First-principles data

LDA predicts that ordered In0.5Ga0.5Se (R3m) has a calculated band gap Eg of 0.1 eV.
GGA-PBEsol predicts that Ni_Zn in ordered Cd0.5Zn0.5O (P3m1) (1 in 9) (remark: doubtful: the moment doesn't fit the electron count, so bands are partly filled on this k-mesh) has a calculated electronic gap between occupied and empty levels of 0.000 eV.